DFT results

| compound | space group | case | functional | result |
|---|---|---|---|---|
| Co3NiCu4 | C2 | +0.5% biaxial strain in the (100) plane | PBEsol | unit-cell parameter a 4.980 angstrom; b 9.945 angstrom; cell parameter along the c axis 4.331 angstrom; mass density 9.309 g/cm^3; mean distance to the closest neighbouring atom 2.463 angstrom; shortest center-to-vertex distance in the Ni coordination polyhedron 2.449 angstrom |
| BaTi2Sb2S | P4/mmm | -0.8% uniaxial strain along [001] | PBEsol | unit-cell parameter a 4.682 angstrom; cell parameter along the c axis 6.442 angstrom; mass density 5.981 g/cm^3; mean distance to the closest neighbouring atom 2.669 angstrom; shortest center-to-vertex distance in the Ti coordination polyhedron 2.341 angstrom; d_max from Ti to its first coordination shell 2.341 angstrom |